First-principles data

compound & symmetry & case & functional & remark & result \\
\hline
MgAgZn2Se4 & P1 & - & optPBE-vdW & - & density of states within about 0.4 eV of the Fermi level 0.430 states/eV per atom \\
Cu2CrSe4 & Aem2 & - & SevenNet-0 (machine-learned potential) & doubtful: it includes the strain energy of another functional's geometry & energy relative to the I-42m order 99.83 meV/atom \\
Mo4Te5S3 & Cm & +4.5% shear strain between [001] and [010] & DD-r2SCANH & - & calculated band gap 1.0 eV \\
Rh4Ir & R-3m & - & PBEsol & - & calculated band gap 0.0 eV \\